First-principles data

formula  symmetry  functional  remark  formation energy from the elements [eV/atom]
rhombohedral Rb4CsH5  R-3m  PBEsol+D3  doubtful: it includes the strain energy of another functional's geometry  -0.3
CeFeSi2  Cmcm  LDA  -  -0.7